Q: What does HSE06 at r2SCAN's lattice give for a P-on-N substitution in beta-Si₃N₄ (charge +2, C3 symmetry)?
A: The P-N bond distance at the defect site is 1.834 Å.